Simulation summary

Compound; Space group; Theory; Result
Fe5V3; Im-3m; r²SCAN; "shortest Fe–Fe distance 2.51 Å; shortest V–Fe distance 2.51 Å"
NiZr4Si; I422; r²SCAN; "shortest Ni–Si distance 2.69 Å; shortest Zr–Ni distance 2.79 Å"
ZnIrBa2; R3m; r²SCAN+rVV10; "shortest Ir–Zn distance 2.56 Å; shortest Ba–Ir distance 3.29 Å; shortest Ba–Zn distance 3.29 Å"
InCu2Pt3; Cmmm; r²SCAN; "shortest Pt–Cu distance 2.60 Å; shortest Pt–In distance 2.72 Å"
Sn6As5; C2/m; r²SCAN+rVV10; shortest Sn–As distance 2.77 Å
Y4SrTe6; Cmcm; r²SCAN+rVV10; "shortest Y–Te distance 3.00 Å; shortest Sr–Te distance 3.26 Å"
K2ZrIrO6; Fm-3m; r²SCAN; "shortest Ir–O distance 1.92 Å; shortest Zr–O distance 2.09 Å; shortest K–O distance 2.84 Å"
Bi2Au4Ba; I4/mmm; r²SCAN+rVV10; "shortest Au–Au distance 2.78 Å; shortest Au–Bi distance 3.14 Å; shortest Ba–Au distance 3.30 Å"
Ta4Nb3W; P4/mmm; r²SCAN; "shortest Ta–W distance 2.80 Å; shortest Ta–Nb distance 2.85 Å"
MgScY2; Imm2; r²SCAN; "shortest Sc–Mg distance 3.07 Å; shortest Y–Mg distance 3.27 Å"
Pt5Ni; P4/mmm; r²SCAN; "shortest Ni–Pt distance 2.60 Å; shortest Pt–Pt distance 2.76 Å"
BaAg2Al6; P4/mmm; r²SCAN; "shortest Ag–Al distance 2.68 Å; shortest Al–Al distance 2.76 Å; shortest Ba–Ag distance 3.60 Å"